interstitial H in amorphous In-Mg oxide (In:Mg = 5:1) / hybrid DFT (HSE06) (remark: a learned potential made the glass; the activation energy is too high, to judge by measurements on In-Ga-Zn oxides) / standard deviation over samples of the long-range migration barrier from the deepest site (charge +1) 0.22 eV
interstitial hydrogen in amorphous indium tungsten oxide (In:W = 14:1) / DFT (r2SCAN) (remark: a learned potential made the glass; the activation energy is too high, to judge by measurements on In-Ga-Zn oxides) / standard deviation over samples of the long-range migration barrier from the deepest site (charge +1) 0.18 eV
an O vacancy in amorphous In-Ga-Zn oxide (In:Ga:Zn = 4:2:3) / HISS (remark: a learned potential made the glass; not checked against measurements) / standard deviation over samples of the long-range migration barrier from the deepest site (charge +2) 0.23 eV
interstitial H in amorphous In-Ga-Zn-O with an In:Ga:Zn atomic ratio of 2:2:1 / DFT (r2SCAN) (remark: a learned potential made the glass; the activation energy is too high, to judge by measurements) / standard deviation over samples of the long-range migration barrier from the deepest site (charge +1) 0.12 eV